Simulation summary

Q: What does r2SCAN on HSE06 geometries give for Pt on Al's site in wurtzite AlN [P63mc] (charge -2, spin 1/2, about C1 symmetry, nucleus: N with 3 Al at 1.81 to 1.85 Å and 1 Pt at 2.17 Å, 2.17 Å from the atom with the most spin)?
A: The CQ(¹⁴N) is 2.10 MHz and the spin density integrated over the atom's Voronoi cell is 0.110 electrons.

Q: What does r2SCAN on HSE06 geometries give for the fluorine-manganese pair (F_i–Mn_Ga) in wurtzite GaN [P63mc, No. 186] (charge 0, spin 3/2, about Cs symmetry, nucleus: N with 3 Ga at 1.93 to 2.05 Å and 1 Mn at 1.97 Å, 1.97 Å from the atom with the most spin, mean of 2 alike)?
A: The CQ(¹⁴N) is 1.69 MHz and the spin density integrated over the atom's Voronoi cell is -0.074 electrons.

Q: What does r2SCAN on HSE06 geometries give for C on N's site next to Si on B's site in h-BN [P63/mmc] (at the measured lattice, charge +1, spin 1/2, about Cs symmetry, nucleus: N with 3 B at 1.43 to 1.46 Å, 2.47 Å from the atom with the most spin, mean of 2 alike)?
A: The CQ(¹⁴N) is -0.55 MHz and the spin density integrated over the atom's Voronoi cell is 0.037 electrons.

Q: What does r2SCAN on HSE06 geometries give for the nitrogen-chlorine pair (N_C–Cl_C) in 4H-CSi [P63mc, No. 186] (4H polytype, charge -1, spin 1/2, on the hexagonal site of C and the hexagonal site of C, about C1 symmetry, nucleus: N with 3 Si at 1.75 to 1.78 Å, part of the defect, 3.54 Å from the atom with the most spin)?
A: The CQ(¹⁴N) is -2.07 MHz and the spin density integrated over the atom's Voronoi cell is 0.003 electrons.

Q: What does r2SCAN on HSE06 geometries give for Al on Hf's site next to N on O's site in HfO2 [Pca21] (charge -1, spin 1/2, on the O site with 3 Hf at a mean 2.10 Å, about C1 symmetry, nucleus: N with 1 Al at 1.97 Å and 2 Hf at 2.22 to 2.23 Å, part of the defect and with the most spin) (remark: the electron may be partly the host's own)?
A: The CQ(¹⁴N) is 5.64 MHz and the spin density integrated over the atom's Voronoi cell is 0.854 electrons.

Q: What does r2SCAN on HSE06 geometries give for the nitrogen-nitrogen pair (N_O–N_O) in hexagonal La2O3 (charge +2, spin 1, on the O site with 6 La at a mean 2.73 Å and the O site with 4 La at a mean 2.39 Å, about Cs symmetry, nucleus: N with 1 N at 1.26 Å and 3 La at 2.46 to 2.61 Å, part of the defect, 1.26 Å from the atom with the most spin) (remark: the sign means little, as η is near 1)?
A: The CQ(¹⁴N) is -0.55 MHz.

Q: What does r2SCAN on HSE06 geometries give for C on Si's site next to Hf on Si's site in β-Si3N4 [P63/m] (charge +1, spin 1/2, about C1 symmetry, nucleus: N with 2 Si at 1.70 to 1.71 Å and 1 Hf at 1.99 Å, 2.67 Å from the atom with the most spin) (remark: the sign means little, as η is near 1)?
A: The CQ(¹⁴N) is 1.04 MHz.